DFT results

| Formula | System | Theory | Remark | Result |
|---|---|---|---|---|
| wurtzite GaN with 8.33% of the anions replaced by As | unstrained Ga48N44As4 supercell | HSE06 | not checked against measurements | kt2 (electromechanical coupling) 1.4 % |
| CpH(ads) → Cp(ads) + H(ads) on Rh(111) | - | harmonic transition-state theory on optB88-vdW//rev-vdW-DF2 | the same calculation in rev-vdW-DF2 missed its lab check on barriers | log10 of the forward rate constant in s⁻¹ at 200 °C 10.1; log10 of the forward rate constant in s⁻¹ at 300 °C 10.7; log10 of the forward rate constant in s⁻¹ at 400 °C 11.1; log10 of the backward rate constant in site⁻¹ s⁻¹ at 300 °C and unit coverages 4.9; log10 of the reactive sticking coefficient at 300 °C 0.0 |
| gaseous In(NMe2)2 | - | ωB97M-V//PBE0-D3(BJ) | - | ground-state spin multiplicity 2 |
| bare Co(0001) versus methylated amorphous SiO2 (a model of SiOCH), with 2.8 Si-CH3 and 1.4 OH per nm² | initial uptake of bis(ethylcyclopentadienyl)ruthenium after the inhibitor (dimethylamino)trimethylsilane (100 Pa; a layer with a one-molecule gap in each cell wherever it stays, which leaves SiOCH with none), precursor at 10 Pa | transition-state theory on r²SCAN+rVV10 (no better than guessing on published processes) | this method missed its lab check on sticking probabilities; first steps on ideal surfaces, not a film's selectivity; one patch of a glass that a learned potential made; the slab may have a lower form; this approach missed its lab check on selectivity; uptake on Co(0001) is rough; uptake on SiOCH may be too high | log10 uptake rate on Co(0001) minus log10 uptake rate on SiOCH at 250 °C 16.1; log10 uptake rate on Co(0001) minus log10 uptake rate on SiOCH at 350 °C 11.8 |